{"compound": "CsCu₃O₂", "space_group": "P3̄m1", "method": "DFT (r2SCAN)", "mean discharge potential against lithium with a lower cut-off of 1.5 V [V]": 1.99, "Li storage capacity down to 1.5 V [mAh/g]": 201, "volumetric change when discharged against lithium to a 1.5 V cut-off [%]": -6, "fraction of the capacity that full reduction of Cu could account for [%]": 100}
{"compound": "BaCu₂O₂", "space_group": "I4₁/amd", "method": "DFT (r2SCAN)", "mean discharge potential against lithium with a lower cut-off of 1.5 V [V]": 1.99, "Li storage capacity down to 1.5 V [mAh/g]": 181, "volumetric change when discharged against lithium to a 1.5 V cut-off [%]": 8, "fraction of the capacity that full reduction of Cu could account for [%]": 100}
{"compound": "CrF₃", "space_group": "R3̄c", "method": "r²SCAN+U", "mean discharge potential against lithium with a lower cut-off of 1.5 V [V]": 2.30, "Li storage capacity down to 1.5 V [mAh/g]": 738, "volumetric change when discharged against lithium to a 1.5 V cut-off [%]": 31}
{"compound": "Cu2O", "space_group": "Pn-3m", "method": "DFT (r2SCAN)", "mean discharge potential against lithium with a lower cut-off of 1.5 V [V]": 2.20, "Li storage capacity down to 1.5 V [mAh/g]": 375, "volumetric change when discharged against lithium to a 1.5 V cut-off [%]": 22, "fraction of the capacity that full reduction of Cu could account for [%]": 100}